Calculated properties

[mBEEF] Si2C (disilicon carbide) in Cm, S(C) center (site 1 of 4), site fraction 1/12 (remark: doubtful: it includes the strain energy of another functional's geometry): substitution energy = 1.33 eV
[hybrid DFT (HSE06)] W-Mo compound W7Mo5 in Cmmm, substitutional vanadium impurity at the W site (site 2 of 3), site fraction 1/14: substitution energy = -0.56 eV
[DFT (PBEsol)] CdIn4P4S in R3m, Al(In) center (site 4 of 4), site fraction 1/16: substitution energy = -0.65 eV
[DFT (PBEsol)] In8P5As3 in Cm, Pb(In) center (site 5 of 6), site fraction 1/16 (remark: doubtful): substitution energy = 1.23 eV